formula, space group, system, functional, remark, result
orthorhombic ordered In0.5Ga0.5As0.375Sb0.625, Pmm2, -, r2SCAN, -, lattice parameter a 4.360 Å; b-axis length 4.374 Å; lattice parameter c 24.75 Å
orthorhombic Fe3CoPtNi3, Pmm2, -, PET-OMat-S (machine-learned potential), -, atomic volume 11.8 Å^3/atom
tetragonal Fe3Pt2Pd, P4/mmm, "(110) slab, 7.6 Å thick", PBEsol, -, work function Φ 4.95 eV
orthorhombic Ni2InTe, Pbcm, "(100) slab, 7.9 Å thick", LDA, doubtful: it includes the strain energy of another functional's geometry, γ_surf 1.47 J/m^2
VPd11, Cmmm, "(010) surface, 11.6 Å film", HSE06, -, N(E) within ~0.2 eV of EF 0.732 states/eV per atom
tetragonal silicon disulfide (SiS2), P42/nmc, -, r2SCAN+D3(BJ), -, elastic tensor component C44 12.08 GPa
hexagonal ordered Na0.5Li0.5O, P-6m2, -, PBEsol, -, lattice parameter a 3.555 Å; lattice parameter c 4.036 Å; theoretical density 2.328 g/cm^3; mean nearest-neighbor separation 1.930 Å; avg. distance from Li to its 6 NNs 2.396 Å; avg. distance from Na to its 6 NNs 2.196 Å
tetragonal RbCo2Se2, I4/mmm, "(101) slab, 11.0 Å thick", HSE06, doubtful: it includes the strain energy of another functional's geometry, γ_surf 0.25 J/m^2